- trigonal LiYbAu2P2 (P-3m1): DFT-r2SCAN C44 13.20 GPa, Hill-averaged Poisson ratio 0.344, isotropic aggregate VP 3.101 km s⁻¹, polycrystalline transverse sound velocity 1.514 km s⁻¹, θD from the mean sound velocity 191.3 K
- tetragonal Ca3Ag2Ga (P4/mmm): PET-OMat-S (machine-learned potential) C44 23.99 GPa, Hill-averaged Poisson ratio 0.271
- tetragonal NaTaF6 (P42/mcm): DFT-HSE06 C44 -2.66 GPa
- rhombohedral Ga7N5P2 (R3m): PET-OMat-S (machine-learned potential) C44 63.91 GPa, Hill-averaged Poisson ratio 0.256, empirical-model Hv 10.64 GPa, isotropic aggregate VP 6.402 km s⁻¹, polycrystalline transverse sound velocity 3.667 km s⁻¹, θD from the mean sound velocity 502.8 K